Simulation summary

When the etch step (*O)SiF3 + H(g) → *OH + SiF3(g) (H• breaking the last Si-O back bond, from the O side; once the site has reacted with 2 HF) on α-cristobalite SiO2(101) with 4.9 F per nm² (1.63 nm² cell) is calculated with HSE06-D3(BJ)//r²SCAN+rVV10 with a CCSD(T) cluster correction (remark: not checked against measurements; a better way to the gas may need less), the desorption energy of the gas-phase product is 0.47 eV.
We ran r²SCAN + T-matrix and Boltzmann transport on boron at an interstitial site in β-Si3N4 (space group #176) (direction-averaged, defect charge +1, carrier-phonon scattering not included) (remark: this method missed its lab check on dopants that give free carriers; the defect's scattering is probably a little low; this method makes the pure crystal's conductivity far too high) and found that its lattice thermal conductivity (LTC) with 1 × 10^17 defects/cm^3 at T = 300 K is 205 W/m-K, its lattice component of the thermal conductivity at 300 K with 1 × 10¹⁸ defects per cm³ is 202 W/m-K, its phonon contribution to the thermal conductivity at 300 K with 1 × 10¹⁹ defects per cm³ is 181 W/m-K, its lattice contribution to the thermal conductivity at 300 K with 1 × 10²⁰ defects per cm³ is 110 W/m-K and its lattice thermal conductivity κ_L (300 K, 1e21 defects/cm³) is 45.8 W/m-K.
When calcium on the gallium site in GaInZnO4 (space group #160) is calculated with DD-RSH-CAM (remark: a lower state may be missing; this method missed its lab check on levels), the E_ZPL (electron capture, initial charge 0) is 2.57 eV, the structural relaxation energy after a defect of charge 0 captures an electron is 1.29 eV, the ⟨ħω⟩ (e⁻ capture, initial q = 0) is 45 meV, the lower bound on the Huang–Rhys factor S for electron capture in charge state 0 is 28.4, the classical electron capture barrier for charge state 0 is 0.32 eV and the emission peak energy for radiative electron capture in charge state 0 is 1.28 eV.
We ran r²SCAN+rVV10 on a surface Si atom (bonded to 3 Si; level with the surface's top heavy atom; one of 4 alike) of bare Si(100) p(2×2) surface with tilted dimers and found that its lower end of the Si–Si bond-length range is 2.34 Å and its largest bonded Si–Si distance is 2.38 Å.
We ran r²SCAN+rVV10 on the removal of one surface atom as Cu(g) on Cu(110) surface carrying 8.4 adsorbed hydrogen atoms per nm², with no termination before adsorption (0.72 nm² slab cell) (remark: not checked against measurements; an upper bound) and found that its E_removal (easiest site found, any ligands from the surface) is 4.33 eV.
When the gas-phase dissociation HSO2⁺ (rearranged) → SO2 + H⁺ is calculated with ωB97M-V//ωB97X-D3(BJ) (remark: not checked against measurements), the ΔE_diss(0 K) is 6.38 eV.
When W at the bcc Mo Σ3(110) twist grain boundary (one solute per 0.84 nm² of GB, occupying the Mo site that is most compressed) is calculated with r2SCAN (remark: this method missed its lab check), the segregation energy relative to a substitutional site in bulk Mo (negative = favorable segregation) is 0.01 eV.
We ran r²SCAN+rVV10//rev-vdW-DF2 on the reaction Mo(NH)* → Mo* + NH* on Mo/N-terminated β-Mo2N(001) (remark: this method puts whole depositions too far uphill; the program warned about an electronic state) and found that its ΔE_rxn (species adsorbed separately) is 0.25 eV.
When H2S on the hydroxylated (0001) surface of hexagonal La2O3 carrying 10.0 OH groups per nm² (molecular adsorption, coverage 0.83 nm⁻²) is calculated with r²SCAN+rVV10 (remark: one of several forms of this termination; the surface is metastable, as it has a lower form; at best metastable, as a reacted form is lower in r2SCAN+rVV10), the adsorbate net charge from Bader analysis is -0.06 e and the vacuum-level change caused by the adsorbate is 0.41 eV.
When a Ga atom (bonded to 4 O; 3.10 Å from the defect) at an O vacancy holding two H (charge 0; as two H on metals; the missing O was bonded to 2 Ga and 1 Zn; nearest metals Zn at 1.9 Å, Ga at 1.9 Å, Ga at 2.1 Å, Ga at 3.0 Å and Ga at 3.1 Å) in a-InGaZnO (In:Ga:Zn = 1:1:4) is calculated with r2SCAN (remark: such values missed their lab check; a learned potential made the glass; includes a lasting rearrangement of the glass; the sign means little, as η is near 1), the NQCC C_Q for Ga-71 is -5.9 MHz and the EFG tensor asymmetry is 0.91.
When In substituting for P at the P-core 60° perfect dislocation in InP (space group #216) (Burgers vector 1/2⟨110⟩, line along ⟨110⟩, glide plane (111), core structure: glide set, with a 5/7 ring and a single period, one defect per 16.7 Å of line) is calculated with r2SCAN (remark: this method missed its lab check in Si), the binding energy to the dislocation in charge state 0 (positive = attractive) is 2.26 eV.
We ran r2SCAN on wz-GaN with a cation-site Sc concentration of 4.17% (fully relaxed, single Ga46Sc2N48 SQS) (remark: not checked against measurements) and found that its √(C_33^D/ρ) is 8.00 km s⁻¹.